Crystal & Space group & Case & Method & Remark & Result & measured \\
\hline
Mg$_{3}$InN$_{3}$ & No. 166 & - & r²SCAN & - & average volume per atom 12.9 Å3/atom & - \\
TcTe2O6 & P4bm & - & r²SCAN & - & highest magnetic moment on any atom 1.40 μB; net magnetization 0.00 T; energy advantage of parallel spin alignment over the best alternative arrangement -353 meV per magnetic atom & - \\
Th$_{2}$O$_{2}$S & No. 164 & - & r²SCAN & - & shear modulus μ 73 GPa; Young's modulus E 184 GPa & - \\
Zr2CrAg & P4/n & - & r²SCAN & - & heat of formation 0.03 eV/atom & - \\
La$_{4}$Mn$_{3}$ZnSi$_{4}$B$_{12}$ & No. 21 & - & r²SCAN & - & average volume per atom 13.6 Å3/atom & - \\
AlVMoO$_{4}$ & No. 74 & - & r2SCAN+U & - & shear modulus μ 79 GPa; Young's modulus E 209 GPa & - \\
Te & Pm-3m & - & r2SCAN+D4 & - & mass density 6.63 g/cm^3; energy relative to the most stable decomposition products 73 meV atom⁻¹; density of states at the Fermi level 0.54 per eV per atom & Te (hexagonal-rhombohedral, metallic, P3121): density = 6.24 g/cm³ \\
ZrMnAu$_{2}$ & No. 129 & - & r²SCAN & - & heat of formation -0.46 eV/atom & - \\
BaSiBi$_{2}$ & No. 2 & - & r²SCAN & - & mass density 6.98 g/cm^3; energy relative to the most stable decomposition products 78 meV atom⁻¹; atomization energy per atom 3.34 eV/atom; density of states at the Fermi level 0.25 per eV per atom & - \\
LiBa$_{3}$Sc$_{2}$InAs$_{2}$O$_{5}$ & No. 119 & (001)-oriented surface & r²SCAN & may be polar & surface formation energy 0.96 J m-2 & - \\
ErRu3O9 & P-3m1 & - & r²SCAN & - & shear modulus μ 53 GPa; Young's modulus E 139 GPa & - \\
K$_{2}$CuMn$_{2}$(SH)S$_{3}$ & No. 39 & transition: Néel & r2SCAN linear response & - & mean-field T_N from linear-response exchange constants 557 K; Curie-Weiss temperature from linear response -581 K; energy width of the spin-wave dispersion from a linear-response (LR) calculation 61 meV; magnon velocity v$_{m}$ calculated by the linear-response method 27.6 km/s & - \\